CsRbY2Se4 (P-6m2), (11-20) surface, 6.3 Å film
functional: mBEEF
remark: doubtful: it includes the strain energy of another functional's geometry
surface energy per unit area: 0.54 J/m²